r2SCAN meta-GGA predicts that URb2Si4O12 (P-1) (remark: without LO-TO splitting) has a highest phonon wavenumber at q = 0 (without LO–TO splitting) of 1174 1/cm. r²SCAN+rVV10 predicts that AlYBaSe4 (P21/m) (remark: has imaginary modes; without LO-TO splitting) has a highest phonon wavenumber at q = 0 (without LO–TO splitting) of 411 1/cm. r2SCAN meta-GGA gives ZrHfO4 (I41md) (remark: without LO-TO splitting) a highest phonon wavenumber at q = 0 (without LO–TO splitting) of 790 1/cm. r2SCAN meta-GGA gives Ba2PtTiO6 (Fm-3m) (remark: without LO-TO splitting) a highest phonon wavenumber at q = 0 (without LO–TO splitting) of 746 1/cm.